Computed values

Si dangling bond (backed by three Si) with added SH near the interface of SiO2 on Si0.75Ge0.25(001) strained to Si, 0.8 Å into the Si0.75Ge0.25 from interface 2 by DFT-r2SCAN (remark: one site in one model; its depth differs with its charge; this method missed its lab check) → S-H bond distance, charge state 0 1.343 Å, harmonic S-H bond-stretching frequency, q = 0 2671 cm-1, anharmonic S-H stretch vibration wavenumber, q = 0 2574 cm-1, harmonic S-D stretching-mode wavenumber in the 0 charge state 1918 cm-1, S-D local vibrational mode (LVM) frequency with anharmonic correction, charge state 0 1867 cm-1